Computed values

Calculations on Mg3Hf2TiPd6 intermetallic (Cmmm) with HSE12 yield a volume of 17.0 Å³/atom.

Calculations on CuLiMgSiSTe3 (P1) with GGA-PBEsol yield a volume of 25.7 Å³/atom.

Calculations on FeNi5 intermetallic (P4/mmm) with r2SCAN+rVV10 yield a volume of 10.6 Å³/atom.

Calculations on Pd2ZnIn2 intermetallic (P4/mbm) with r²SCAN yield a volume of 18.0 Å³/atom.